Calculated properties

Compound, Symmetry, Case, Method, Remark, Result, observed
CrMnTe2, No. 44, -, DFT-PBE, -, ΔHf -0.1 eV/atom, -
Mg3Zn5Se8, No. 6, -, DFT-PBE, -, harmonic mean of the directional hole effective masses 0.388 m_e, -
SnSi5Ge6, No. 25, under uniaxial strain of +0.75% in the [010] direction, SevenNet-0 (machine-learned potential), -, V/N 23 Å³ per atom, -
RbSn2AsBr2, No. 187, -, DFT-r2SCAN, -, ΔHf -0.8 eV/atom, -
Rb2AgI3, No. 164, -, DFT-PBEsol, doubtful, harmonic mean of the directional hole effective masses 1.675 m_e, -
scandium tantalate, No. 115, -, GW (G0W0@PBE), -, "theoretical direct gap Eg,dir 4.413 eV", -
PbSnSbF, No. 38, -, DFT (LDA), -, DOS near EF (about ±0.2 eV) 0.417 states/eV per atom; average vF 6.181 10⁵ m/s, -
Bi2Pd, No. 139, -, r²SCAN+D3(BJ), -, ΔHf -0.2 eV/atom, -
Ba2TiSiO6, No. 225, -, DFT-r2SCAN, doubtful, harmonic mean of the directional hole effective masses 1.166 m_e, -
AlB6N6P, No. 42, -, GFN1-xTB (tight binding), -, DOS near EF (about ±0.4 eV) 0.080 states/eV per atom, -
boron phosphide, No. 187, -, DFT (LDA), -, theoretical bandgap energy 0.5 eV, "BP (adamantine, F-43m): band gap 2.0 eV (300 K)"
Sc3InN4, No. 215, -, DFT-PBE, -, V/N 15 Å³ per atom, -
Nb2AsP, No. 44, (001)-plane biaxial strain: +0.8%, MACE-MPA-0 (machine-learned potential), -, total energy per atom referenced to zero strain 2.273 meV atom⁻¹; half-trace of the in-plane stress tensor (compression negative) 2.713 GPa, -
GaAl2NP2, No. 156, -, PBE0, -, theoretical bandgap energy 1.5 eV, -
Ti2AgCu, No. 99, -, DFT-PBEsol, -, ΔHf -0.1 eV/atom, -
MgGeNP, No. 156, -, optB88-vdW, -, theoretical bandgap energy 1.4 eV, -
SiNbO4, No. 166, -, MACE-MPA-0 (machine-learned potential), -, ΔHf -2.1 eV/atom, -
monoclinic double perovskite barium neodymium niobate, No. 12, -, PBEsol0, -, net magnetic moment μ 0.3 μ_B/atom, -
NdAu2Ge2, No. 139, -, rSCAN, "doubtful: the run may have ended in a false, metastable or unconverged electronic or spin state", DOS near EF (about ±0.2 eV) 1.155 states/eV per atom; spin polarisation near the Fermi level 75.04 %, -
BaSn2O3, No. 129, -, rev-vdW-DF2, -, mass per unit volume 5.229 g/cm^3; average nearest-neighbor distance 2.293 angstrom; lattice parameter a 3.990 angstrom; length of lattice vector c 16.86 angstrom; average Ba-site bond length (4 nearest neighbors) 2.433 angstrom, -
InAl4GaN6, No. 156, "under biaxial strain of +3% in the (10-10) plane, other dimensions fixed", DFT (LDA), -, average nearest-neighbor distance 1.940 angstrom; d_min(In–first shell) 2.081 angstrom; longest center-to-vertex distance in the In coordination polyhedron 2.231 angstrom, -
Li2HfWO6, No. 146, under uniaxial strain of +2.4% in the [0001] direction, HSE06@PBE, -, "theoretical direct gap Eg,dir 4.857 eV", -
V3CN2, No. 12, -, DFT-PBEsol, -, ΔHf -1.0 eV/atom, -
Ta4WCN4, No. 156, -, DFT-r2SCAN, -, DOS near EF (about ±0.2 eV) 0.211 states/eV per atom, -
Ag2S, Pn-3m, -, DFT-PBEsol, -, ΔHf 0.0 eV/atom, "Ag2S (β, acanthite, P21/c): formation enthalpy -7.6 kcal/mol"
CoFe, No. 65, under 8 GPa pressure, DFT-PBE, -, net magnetic moment μ 2.2 μ_B/atom, "CoFe (CuZn type, Pm-3m) at ambient pressure: saturation moment per atom 2.35 μB (0 K, ordered state)"
cubic CsPbBr3, Pm-3m, -, HSE06@PBE, -, "theoretical direct gap Eg,dir 2.118 eV", -
Zn6SeS2Te3, No. 157, (0001)-plane biaxial strain: +1.6%, DFT-PBEsol, -, "theoretical direct gap Eg,dir 0.341 eV", -
GaAl3S6, Cm, -, DFT-r2SCAN, -, mass per unit volume 3.022 g/cm^3; average nearest-neighbor distance 2.284 angstrom; lattice parameter a 15.35 angstrom; unit cell dimension b 3.609 angstrom; length of lattice vector c 6.980 angstrom; β (conventional cell) 102.9 °, -
LuNiBi, No. 216, lattice fixed to that of LuNiSb, DFT-PBE, -, G_Hill 60.66 GPa; Young's modulus (Voigt–Reuss–Hill average) 154.1 GPa; single-crystal elastic constant C11 207.5 GPa; single-crystal elastic constant C12 63.66 GPa; single-crystal elastic constant C44 54.13 GPa; highest spin magnetic moment among all atomic sites 0.000 μ_B, -
K3Cu3As2, No. 166, (0001)-plane biaxial strain: -1.5%, HSEsol, -, theoretical bandgap energy 2.0 eV, -
wolframite nickel tungstate, -, (001)-plane biaxial strain: +1.5%, DFT-r2SCAN, -, net magnetic moment μ 0.3 μ_B/atom, -